crystal; space group; system; theory; remark; surface energy [J/m²]
NaBaTaReO6 (0001); P6_3mc; -; DFT-r2SCAN; may be polar; 1.5
AgAuSe2; P42/mmc; (114) surface; DFT-r2SCAN; perhaps lowered by a distortion; 0.3